| compound | symmetry | system | functional | remark | E<sub>surf</sub> [J/m^2] |
|---|---|---|---|---|---|
| Sr3Ge2Se7 | P21/c | (011) surface | r2SCAN+rVV10 | - | 0.53 |
| Rh<sub>3</sub>BSb | P6<sub>3</sub>/m | (10-12) slab | r²SCAN | - | 1.60 |
| La<sub>4</sub>Bi<sub>2</sub>Te | I-42d | (310) slab | r²SCAN | - | 0.76 |
| Fe<sub>5</sub>Ni<sub>2</sub> | I4/mmm | (105) slab | r²SCAN | - | 2.49 |
| Pd<sub>4</sub>GeSb | Pnma | (012) slab | r²SCAN | - | 1.04 |
| LuMoO<sub>4</sub> | C2/c | (021) slab | r²SCAN | perhaps lowered by a distortion | 1.11 |
| HgGa<sub>4</sub>As<sub>4</sub>Se | R3m | (11-23) slab | r2SCAN+rVV10 | - | 0.77 |
| ZnZrF<sub>6</sub> | R-3 | (01-12) slab | r²SCAN | - | 0.36 |
| BiCuMo<sub>2</sub>O<sub>8</sub> | C2/m | (11-1) slab | r2SCAN+rVV10 | - | 0.56 |
| LiCu<sub>2</sub>S<sub>2</sub> | P-3m1 | (10-10) slab | r²SCAN | - | 0.41 |
| CaPd<sub>2</sub>Au<sub>3</sub> | P6/mmm | (20-21) slab | r²SCAN | - | 1.11 |
| Gd11LuAl20O48 | F222 | (010) surface | r²SCAN | may be polar | 2.11 |
| Sr<sub>2</sub>CuO<sub>2</sub>Br | R-3m | (10-14) slab | r2SCAN+rVV10 | - | 0.63 |
| Pt<sub>5</sub>ZnSi | P4/mmm | (112) slab | r²SCAN | - | 1.63 |
| La<sub>2</sub>Pd<sub>4</sub>GaGe<sub>3</sub> | P-4m2 | (102) slab | r²SCAN | - | 1.19 |
| SrMg2Ga2N4 | Cm | (010) surface | r²SCAN | - | 1.67 |
| ZrNiSi | Pnma | (201) surface, no spin | r²SCAN | - | 2.33 |
| kagome CoSn | - | (20-21) slab, non-spin-polarized | GGA-PBEsol | - | 1.50 |
| LaGe | Cmcm | (010) slab | r²SCAN | - | 0.93 |
| Ag<sub>8</sub>GaAl<sub>2</sub> | P2<sub>1</sub>/m | (10-1) slab | r²SCAN | - | 0.88 |
| Mn<sub>3</sub>Al<sub>5</sub> | I4/mmm | (112) slab | r²SCAN | - | 1.52 |
| ordered K<sub>0.5</sub>Na<sub>0.5</sub>Cl | R-3m | (10-14) slab | r²SCAN | - | 0.16 |
| ZrMoAl<sub>6</sub> | P4/mmm | (113) slab | r2SCAN+rVV10 | - | 1.91 |
| LiSmS2 | I41/amd | (105) surface | r²SCAN | - | 0.61 |